Compound & System & Theory & Remark & Result \\
\hline
amorphous SiO$_{2}$ surface bearing 4.1 OH groups per nm² & reaction O-[C4H12NSi]* + WCl5 → O-WCl4* + [C4H12NSi]Cl at a full inhibitor layer of bis(dimethylamino)dimethylsilane (bound by SiMe2(NMe2)2 + H* → SiC4H12N* + C2H7N; 2.1 per nm²), less one molecule per cell,, 1.45 nm² slab cell, gas phase at 10 Pa & transition-state theory on optB88-vdW//r²SCAN+rVV10 & not checked against measurements; one patch of a glass that a learned potential made; the reference layer relaxed to a lower form; the slab has a lower form; with estimated vibrations & log10 of the net turnover frequency in s⁻¹ at 250 °C, neglecting competing reactions -11.8; log10 of the net turnover frequency in s⁻¹ at 400 °C, neglecting competing reactions -9.3; log10 of the net turnover frequency in s⁻¹ at 550 °C, neglecting competing reactions -7.7 \\
amorphous Si$_{3}$N$_{4}$ with surface densities of 4.3 NH$_{2}$ and 4.3 NH per nm² & reaction Mo(CO)6 → MoC6O6(NH2)* (in which the surface's Si-N bond parts, with what it took from the surface in brackets) at a full inhibitor layer of hexafluoroacetylacetone (enol) (bound by Hhfac + NH2* → C5HO2F6* + NH3; 1.7 per nm²), less one molecule per cell,, 1.16 nm² slab cell, gas phase at 10 Pa & transition-state theory on r²SCAN+rVV10 & not checked against measurements; its edge-sharing tetrahedra may be unusually reactive; one patch of a glass that a learned potential made; the slab has a lower form; with estimated vibrations & log10 of the net turnover frequency in s⁻¹ at 150 °C, neglecting competing reactions -12.1; log10 of the net turnover frequency in s⁻¹ at 250 °C, neglecting competing reactions -10.2; log10 of the net turnover frequency in s⁻¹ at 350 °C, neglecting competing reactions -9.1 \\
amorphous HfO$_{2}$ surface bearing 6.7 OH groups per nm² & reaction O-[C3H7Cl2Si]* + HfCp(NMe2)3 → O-Hf(C5H5)(NMe2)2* + [C3H7Cl2Si]NMe2* (HfCp(NMe2)3 = (cyclopentadienyl)tris(dimethylamido)hafnium) at a full inhibitor layer of trichloro(propyl)silane (bound by Si(nPr)Cl3 + H* → SiC3H7Cl2* + HCl; 2.5 per nm²), less one molecule per cell,, 1.19 nm² slab cell, gas phase at 10 Pa & transition-state theory on ωB97M-V//r²SCAN+rVV10 & not checked against measurements; one patch of a glass that a learned potential made; other bonds change too; with estimated vibrations & log10 of the net turnover frequency in s⁻¹ at 150 °C, neglecting competing reactions -14.9; log10 of the net turnover frequency in s⁻¹ at 250 °C, neglecting competing reactions -13.4; log10 of the net turnover frequency in s⁻¹ at 350 °C, neglecting competing reactions -12.4 \\
bare W(110) slab & reaction [C4H7O]* + HfCp(NMe2)3 → NMe2* + [C4H7O]Hf(C5H5)(NMe2)2* (HfCp(NMe2)3 = (cyclopentadienyl)tris(dimethylamido)hafnium) at a full inhibitor layer of butanal (bound by butanal → C4H7O* + ½ H2; 4.0 per nm²), 1.48 nm² slab cell, gas phase at 10 Pa & transition-state theory on rev-vdW-DF2//r²SCAN+rVV10 & not checked against measurements; from a constrained structure, not a true saddle; the final products' energy is unknown; with estimated vibrations & log10 of the net turnover frequency in s⁻¹ at 150 °C, neglecting competing reactions -55.0; log10 of the net turnover frequency in s⁻¹ at 250 °C, neglecting competing reactions -45.8; log10 of the net turnover frequency in s⁻¹ at 350 °C, neglecting competing reactions -39.6 \\
amorphous Al$_{2}$O$_{3}$ surface bearing 7.2 OH groups per nm² & reaction O-H* + Hf(MeCp)2Me(OMe) → O-Hf(MeCp)2(OMe)* + CH4 (Hf(MeCp)2Me(OMe) = methoxo(methyl)bis(methylcyclopentadienyl)hafnium), 2.22 nm² slab cell, gas phase at 10 Pa & transition-state theory on ωB97M-V//r²SCAN+rVV10 & r2SCAN+rVV10 missed its lab check on sticking probabilities; includes a rearrangement of the surface; one patch of a glass that a learned potential made; the slab has a lower form & log10 of the net turnover frequency in s⁻¹ at 150 °C, neglecting competing reactions 3.4; log10 of the net turnover frequency in s⁻¹ at 250 °C, neglecting competing reactions 1.8; log10 of the net turnover frequency in s⁻¹ at 350 °C, neglecting competing reactions 0.6; log10 of the net turnover frequency in s⁻¹ at 450 °C, neglecting competing reactions -0.2 \\
bare Ru(0001) & reaction Hf(NEtMe)4 → C12H31HfN4* + H* (by C-H scission; Hf(NEtMe)4 = tetrakis(ethylmethylamido)hafnium) at a full inhibitor layer of ethanol (bound by EtOH → C2H5O* + ½ H2; 5.7 per nm²), less one molecule per cell,, 1.57 nm² cell, gas at 10 Pa & transition-state theory on rev-vdW-DF2//r²SCAN+rVV10 & not checked against measurements; assumes that the H is carried off; with estimated vibrations & log10 of the net turnover frequency in s⁻¹ at 150 °C, neglecting competing reactions -10.1; log10 of the net turnover frequency in s⁻¹ at 250 °C, neglecting competing reactions -9.5; log10 of the net turnover frequency in s⁻¹ at 350 °C, neglecting competing reactions -9.0 \\